DFT results

Task: estimate the DFT-LDA result for ordered OsSe1.5Te0.5 (#156).
Answer: computed band gap 0.00 eV

Task: estimate the GGA-PBE result for LaIr3Pb2 (P6/mmm).
Answer: computed band gap 0.00 eV

Task: estimate the GGA-PBEsol result for Li5PS4Cl2 (Amm2) (+0.5% biaxial strain in the (001) plane).
Answer: computed band gap 2.60 eV

Task: estimate the GW (G0W0@PBE) result for Li2ClF (#123).
Answer: computed band gap 9.76 eV

Task: estimate the GGA-PBEsol result for Hf2CoCu (#123) (on the lattice of Ti2CoCu).
Answer: computed band gap 0.00 eV

Task: estimate the r2SCAN meta-GGA result for PbSnO2 (#28).
Answer: computed band gap 1.84 eV

Task: estimate the RPBE result for L12 Pt3Al (-1.5% uniaxial strain along [110]).
Answer: computed band gap 0.00 eV

Q: What does TPSS give for AlSr2VO6 (P4/mmm)?
A: The computed band gap is 0.00 eV.

Task: estimate the GGA-PBE result for ordered Mg0.2Zn0.8S (#160) (+1% biaxial strain in the (0001) plane).
Answer: computed band gap 2.29 eV

Task: estimate the GGA-PBE result for palladium(II) selenate (#15) (+3.6% shear strain between [100] and [010]).
Answer: computed band gap 1.30 eV

Q: What does GGA-PBE give for Hf2ZrS6 (#164)?
A: The computed band gap is 0.75 eV.

Q: What does HSE06@PBE give for Pb2OF2 (#12) (on the lattice of Sn2OF2)?
A: The computed band gap is 3.57 eV.